DFT results

C5Cl3BrOS (P21/c, No. 14) was studied in r²SCAN+D3(BJ) (remark: doubtful), where its hole conductivity effective mass (directional harmonic mean) equals 7.743 m_0.
Y2SSe2 (R3m, No. 160) was studied in LDA, where its hole conductivity effective mass (directional harmonic mean) equals 0.880 m_0.
Within r²SCAN+D3(BJ), C18H4Cl4As4S4 (P-1, No. 2) (-1.5% strain applied along the [001] axis) (remark: doubtful) is found to have a hole conductivity effective mass (directional harmonic mean) of 2.392 m_0.
Within rev-vdW-DF2, AlBN2 (Pmm2, No. 25) (pressurized to 2 GPa) is found to have a hole conductivity effective mass (directional harmonic mean) of 1.281 m_0.
Within r²SCAN+D3(BJ), C3H5N3O8 (Cmc21) (at 4 GPa) (remark: doubtful) is found to have a hole conductivity effective mass (directional harmonic mean) of 4.284 m_0.
Within PBEsol, LiNbO3-type ZnSnO3 (+1.2% strain applied along the [1-100] axis) is found to have a hole conductivity effective mass (directional harmonic mean) of 2.416 m_0, a strain energy of 1.027 meV/atom and a uniaxial stress (tension positive) of 2.588 GPa.
Within TASK, Sr2PI (R-3m) (remark: doubtful) is found to have a hole conductivity effective mass (directional harmonic mean) of 1.114 m_0.
In2GeTe (I-42d, No. 122) was studied in r²SCAN+D3(BJ) (remark: doubtful: the gap is so narrow that the bands may be inverted), where its hole conductivity effective mass (directional harmonic mean) equals 0.051 m_0.